Simulation summary

Mo at an Ti site in a-Ti42Si8N50, site-averaged
functional: DFT (r2SCAN)
remark: a learned potential made the glass
Bader charge of Mo: 1.20 e
Mo Bader volume: 13.9 Å^3
magnetic moment per Mo atom: 0.0 Bohr magnetons
nearest-neighbour distance from Mo: 2.04 Å

clean Cu(100), ordered monolayer of the thiol C4H10S (R-SH → RS* + ½ H2, R = butyl), packing density 5.26 molecules/nm², 2 per supercell
functional: rev-vdW-DF2
remark: without the metal adatoms that real thiolates bind
total number of gauche linkages in the tails: 0 per cell
number of adsorbate–surface bonds averaged over the molecules: 4 per molecule
average length of the bonds between the molecule's sulfur and surface copper: 2.38 Å

As-doped 3C-SiC (F-43m, 4.5×10²⁰ cm⁻³, 0.926% of Si sites substituted), neutral dopants arranged periodically, fixed undoped r2SCAN cell, without spin-orbit interaction
functional: DFT (r2SCAN)
remark: not checked against measurements
Fermi level relative to the conduction band minimum: 0.301 eV

reaction Al(N(CH3)2)2(Cp)* → Al(N(CH3)2)(Cp)* + N(CH3)2* on Al-terminated γ-TiAl(110)
functional: rev-vdW-DF2
remark: this method missed its lab check
forward barrier E_a,fwd, referenced to the adsorbed reactant: 0.39 eV
transition-state energy referenced to the vapour-phase reactant: -2.25 eV

regular Si-Si bond with added 2 H near the interface of SiO2 on Si(001), 0.2 Å into the a-SiO2 from interface 2
functional: TASK
remark: one site in one model; shallow levels aren't counted
charge state stable for all Fermi levels in the Si band gap: 0.00 e

clean Mo(110), reaction [C4H10N]* + MoO2Cl2 → Cl* + [C4H10N]MoO2Cl* at a full inhibitor layer of butylamine (bound by BuNH2 → C4H10N* + ½ H2; 5.9 per nm²), less one molecule per cell,, cell footprint 1.54 nm²
functional: rev-vdW-DF2//r2SCAN+rVV10
remark: not checked against measurements; other bonds change too
reaction energy from the separated reactants to the adsorbed products: -3.92 eV
ΔE_rxn (separated reactants → separated products): -0.16 eV

an extra Co atom in amorphous Al2O3, charge +1, Fermi level at mid-gap, mean over cells' lowest sites
functional: HSE06 on r2SCAN geometries
remark: not checked against measurements; a learned potential made the glass
solution energy referenced to the isolated Co atom: -2.67 eV

m-hafnium(IV) oxide, Au in an interstitial position, ground-state structure at each charge state q
functional: DFT (r2SCAN)
remark: a doubtful state; not checked against measurements
lowest principal value of the defect elastic dipole, q = -1, Fermi energy at the valence-band maximum (expansion positive): 10.1 eV
middle eigenvalue of the elastic dipole tensor, charge state -1, E_F at the valence band maximum (positive for lattice expansion): 19.2 eV
largest principal value of the elastic dipole tensor in charge state -1 with the Fermi level at the VBM (positive for lattice expansion): 24.1 eV